{"formula": "monoclinic Ag2CO3", "sg": "P21/m", "case": "substitutional Ir impurity at the Ag site (Ir_Ag), 25% Ir", "xc": "r²SCAN", "remark": "doubtful", "net spin moment of the cell [μB]": 0.333, "largest spin moment on one atom [μB]": 0.214}
{"formula": "monoclinic Nb4Ta2CN5", "sg": "C2/m", "xc": "OFR2", "density of states within about 0.4 eV of the Fermi level [states/eV per atom]": 0.289}